formula, system, functional, remark, initial-state O 1s binding-energy shift (relative to its element's mean in the defect-free film) [eV]
low-density amorphous InGaZnO4 (5.53 g/cm³), "O atom (neighbours Ga at 1.87 Å (which has 4 O), Zn at 2.01 Å (4 O), In at 2.14 Å (5 O), In at 2.43 Å (5 O)), defect-free, melt-quenched sample 4", DFT (r2SCAN), not checked against measurements; a learned potential made the glass, 0.95